Calculations on Si-site Zr in 3C-SiC (charge-neutral) with HSE06 (partly with r2SCAN force constants) + T-matrix and Boltzmann transport (remark: the same calculation in r2SCAN missed its lab check; may not be converged in the phonon mesh; rough, as it's largely extrapolated to long waves; from a small supercell, whose images affect the defect strongly) yield a lattice thermal conductivity at 300 K (1e21 defects/cm³) of 75.0 W/(m K).
With HSE06 (partly with r2SCAN force constants) + T-matrix and Boltzmann transport, we obtain for V_O in ZnInGaO4 (space group R3m, rhombohedral) (direction-averaged, ordered crystal model, O site in a 1 Ga/3 In coordination shell, defect charge q = +2, N_def = 1×10^20 cm^-3, phonon-electron scattering omitted) (remark: the same calculation in r2SCAN missed its lab check on dopants that give free carriers; the defect's scattering is probably a little low; the real, disordered material conducts heat much less well; a lower structure may have been missed; this charge state may not be the stable one) a lattice thermal conductivity at 300 K (free paths limited by boundaries to 20 nm) of 5.11 W/(m K), a lattice thermal conductivity at 300 K (free paths limited by boundaries to 100 nm) of 8.74 W/(m K) and a lattice thermal conductivity at 300 K (free paths limited by boundaries to 1000 nm) of 14.8 W/(m K).
With PBEsol (partly with r2SCAN force constants) + T-matrix and Boltzmann transport, we obtain for Al-site W in α-Al2O3 (space group R-3c, rhombohedral) (defects of charge +3 at 1×10²⁰ cm⁻³, no scattering by free electrons or holes, mean over crystal directions) (remark: the same calculation in r2SCAN missed its lab check on dopants that give free carriers) a lattice thermal conductivity at 300 K (with only the defect's mass change) of 26.0 W/(m K).
Calculations on Al-site Ti in AlN (charge q = 0, spin moment 1 μ_B, orientationally averaged) with PBEsol (partly with r2SCAN force constants) + T-matrix and Boltzmann transport (remark: the same calculation in r2SCAN missed its lab check; leaves out scattering by the defect's spin or reorientation; the force constants are rough; sensitive to a small gap between the defect's levels) yield a lattice thermal conductivity at 300 K (1e17 defects/cm³) of 312 W/(m K), a lattice thermal conductivity at 300 K (1e18 defects/cm³) of 304 W/(m K), a lattice thermal conductivity at 300 K (1e19 defects/cm³) of 258 W/(m K), a lattice thermal conductivity at 300 K (1e20 defects/cm³) of 144 W/(m K) and a lattice thermal conductivity at 300 K (1e21 defects/cm³) of 50.4 W/(m K).